DFT results

Al4P3As (P-4m2), +2% biaxial strain in the (001) plane
functional: MACE-MPA-0 (machine-learned potential)
lowest q = 0 optical phonon frequency ν_opt (minus sign if imaginary): 106.2 cm^-1